Task: estimate the scalar-relativistic Hartree-Fock result for an isolated pair of neutral P and Se atoms (lowest electronic state found, classical scattering by the repulsive part of the potential, by centre-of-mass energy) (remark: not checked against measurements).
Answer: transport cross section at 100 eV 3.65 Å², transport cross section at 300 eV 2.07 Å², transport cross section at 1000 eV 1.03 Å² and transport cross section at 3000 eV 0.480 Å²